Computed values

Task: estimate the PET-OMat-S (machine-learned potential) result for Co3NiSi4 (space group R3) (+1.5% biaxial strain in the (0001) plane).
Answer: volume 11.2 Å³/atom

Task: estimate the GFN1-xTB (tight binding) result for NbTi3C4 (space group R-3m, no. 166) (-2% biaxial strain in the (0001) plane).
Answer: volume 9.2 Å³/atom